HSE06 on r2SCAN geometries predicts that an In atom (bonded to 5 O; 3.98 Å from the defect) at an O vacancy (charge +2; the missing O was bonded to 2 In, 1 Ga and 1 Zn; nearest metals Zn at 2.0 Å, In at 2.2 Å, Ga at 2.3 Å, In at 2.6 Å and Zn at 3.1 Å) in amorphous oxide with a metal composition of In:Ga:Zn = 4:2:3 (remark: such values missed their lab check, which had only other elements; a learned potential made the glass) has a C_Q (e²qQ/h) of ¹¹⁵In of -371 MHz.
DFT-r2SCAN predicts that an In atom (bonded to 6 O at 2.10 to 2.29 Å) in amorphous InGaZnO4 generated with a cooling rate of 3 K/ps (quenched sample no. 8, free of defects) (remark: such values missed their lab check, which had only other elements; a learned potential made the glass) has a C_Q (e²qQ/h) of ¹¹⁵In of -261 MHz and an asymmetry parameter of the nuclear quadrupole interaction of 0.31.
HSE06 on r2SCAN geometries gives an In atom (with a share of the trapped electrons; neighbours O at 2.14, 2.15, 2.20 and 2.34 Å; nearest metal Ga at 2.69 Å; 1.87 Å from the defect) at an O vacancy holding one H (charge -1; as H on metal; the missing O was bonded to 1 In, 1 Ga and 2 Zn; nearest metals Ga at 1.5 Å, In at 1.9 Å, Zn at 2.2 Å, In at 3.0 Å and In at 3.6 Å) in amorphous oxide with a metal composition of In:Ga:Zn = 2:1:2 (remark: such values missed their lab check, which had only other elements; a learned potential made the glass; metals trap two of the electrons, and in HSE06 such forms are almost never as stable as charge +1) a C_Q (e²qQ/h) of ¹¹⁵In of -276 MHz and an asymmetry parameter of the nuclear quadrupole interaction of 0.68.
HSE06 on r2SCAN geometries predicts that an In atom (bonded to 6 O; 2.47 Å from the defect) at interstitial H (charge -1; as a hydroxyl; nearest metals Zn at 2.3 Å, In at 2.5 Å, In at 2.6 Å, In at 2.8 Å and In at 2.8 Å) in amorphous indium-zinc oxide (1:1 In:Zn) (remark: such values missed their lab check, which had only other elements; a learned potential made the glass; metals trap two of the electrons, and in HSE06 such forms are almost never as stable as charge +1; includes a lasting rearrangement of the glass; the sign means little, as η is near 1) has a C_Q (e²qQ/h) of ¹¹⁵In of 166 MHz.